Computed values

With DFT-PBEsol, we obtain for ScIn2N3 in Cmc21 (keeping the ScGa2N3 lattice) a computed direct band gap of 1.427 eV. With PET-OMat-S (machine-learned potential), we obtain for ZnIn2 in I4/mcm a lowest ω_opt(Γ) (< 0 if imaginary) of 20.89 1/cm.